Computed values

Formula & Symmetry & Case & Method & Remark & Defect formation energy [eV] \\
\hline
Bi$_{3}$SbTe$_{6}$ & - & neutral antisite antimony on the tellurium sublattice (site 1 of 6) in a sheet, 20-atom simulation cell, with respect to the elemental phases & PET-OMat-S (machine-learned potential) & - & 0.99 \\
Cd$_{2}$Sn$_{2}$SSe$_{3}$ & R3m, #160 & neutral cadmium vacancy (next to 3 S and 3 Se), 32-atom simulation cell, with respect to the elemental phases & PET-MAD-S 1.6 (machine-learned potential) & - & 1.07 \\
cadmium zinc oxide (CdZn$_{5}$O$_{6}$) & Pmm2, #25 & neutral oxygen vacancy (site 1 of 4), 24-atom simulation cell, with respect to the elemental phases & SevenNet-l3i5 (machine-learned potential) & - & 3.44 \\
gallium telluride (Ga$_{7}$Te$_{10}$) & R32, #155 & neutral tellurium vacancy (site 1 of 5), 34-atom simulation cell, Te-rich chemical potentials & optB88-vdW & doubtful: it includes the strain energy of another functional's geometry & 1.78 \\
cadmium mercury telluride (CdHgTe$_{2}$) & P3m1, #156 & neutral hydrogen in an interstitial position, 36-atom simulation cell, with respect to the elemental phases & MACE-MPA-0 (machine-learned potential) & - & 0.93 \\
magnesium zinc oxide (MgZnO$_{2}$) & R$\bar{3}$m, #166 & neutral magnesium vacancy, biaxially strained by -1.6% in the (0001) plane ({111} in cubic notation), cell of 28 atoms, elemental reference states & PBE & - & 6.91 \\
cubic Laves phase CaNi$_{2}$ & - & neutral antisite calcium on the nickel sublattice, 24-atom simulation cell, Ca-rich chemical potentials & PBEsol & - & 2.08 \\
zirconium titanium silicide (ZrTi$_{3}$Si$_{4}$) & Pm, #6 & neutral antisite titanium on the zirconium sublattice, 32-atom simulation cell, with respect to the elemental phases & PBE & - & 0.28 \\
MoTiBi$_{2}$O$_{8}$ & #5 & neutral Ti-on-Bi antisite defect (Ti$_{Bi}$) (site 2 of 2), relative to the pure elements, supercell of 24 atoms & RPBE & doubtful: it includes the strain energy of another functional's geometry & -3.16 \\
InGaN2 & P3m1 & neutral Ga-on-In antisite, 36-atom cell, from the pure elements & PBE & doubtful: it includes the strain energy of another functional's geometry & -1.50 \\
B$_{2}$NP & R3m, #160 & neutral phosphorus vacancy, 52-atom simulation cell, with respect to the elemental phases & LDA & doubtful: it includes the strain energy of another functional's geometry & 3.12 \\
hafnium zirconium titanium nitride (HfZrTi$_{2}$N$_{4}$) & Pmmm, #47 & neutral nitrogen vacancy (next to 2 Hf and 4 Ti), 32-atom simulation cell, with respect to the elemental phases & PBEsol & - & 2.98 \\
In$_{3}$Al$_{2}$PAs$_{4}$ & Cm, #8 & neutral antisite phosphorus on the arsenic sublattice (next to 4 In), 30-atom simulation cell, with respect to the elemental phases & rSCAN & doubtful: it includes the strain energy of another functional's geometry & -0.07 \\
ZrNi2 & Fd-3m & neutral Ni-on-Zr antisite, 24-atom cell, Ni-rich & PBE & - & -1.72 \\
dhcp Pd & P6$_{3}$/mmc, #194 & neutral single vacancy (site 1 of 2), biaxially strained by +1% in the (0001) plane, supercell of 36 atoms, pure-element chemical potentials & MEAM (force field) & - & 1.57 \\
Ge$_{5}$Si$_{3}$ & P1, #1 & neutral germanium vacancy (site 10 of 10), 32-atom simulation cell, Si-rich chemical potentials & PBE & - & 2.21 \\
GaAlP2 & R3m & neutral Ga vacancy, 28-atom cell, from the pure elements & MACE-MPA-0+D3(BJ) (machine-learned potential) & - & 2.97 \\
In$_{2}$Ga$_{6}$Se$_{5}$S$_{3}$ & P3m1, #156 & neutral selenium vacancy (site 5 of 5), 48-atom simulation cell, with respect to the elemental phases & PBEsol+D3 & doubtful: it includes the strain energy of another functional's geometry & 3.00 \\
WMoSeTe$_{3}$ & P3m1, #156 & neutral antisite molybdenum on the tellurium sublattice (site 2 of 3), 24-atom simulation cell, with respect to the elemental phases & rev-vdW-DF2 & - & 3.73 \\
Hf$_{3}$ZrSi$_{4}$Se$_{2}$S$_{2}$ & Cm, #8 & neutral hafnium vacancy (next to 4 S, 1 Se and 4 Si), 48-atom simulation cell, with respect to the elemental phases & PBEsol & doubtful & 5.04 \\
PbSi$_{4}$Ge$_{5}$ & Cm, #8 & neutral antisite lead on the silicon sublattice (site 4 of 4), 30-atom simulation cell, with respect to the elemental phases & PBEsol & - & 0.79 \\
laitakarite (Bi$_{4}$Se$_{3}$) & R$\bar{3}$m, #166 & neutral selenium vacancy (6-fold site), 28-atom simulation cell, Se-rich chemical potentials & PET-OMat-S+D3(BJ) (machine-learned potential) & - & 2.09 \\
hafnium zirconium molybdenum nitride (HfZrMoN$_{3}$) & P3m1, #156 & neutral nitrogen vacancy (site 1 of 6), 48-atom simulation cell, with respect to the elemental phases & optB88-vdW & doubtful: it includes the strain energy of another functional's geometry & 3.95 \\
Zr6P2O & C2/m & neutral P vacancy, 27-atom cell, from the pure elements & PBEsol & - & 4.89 \\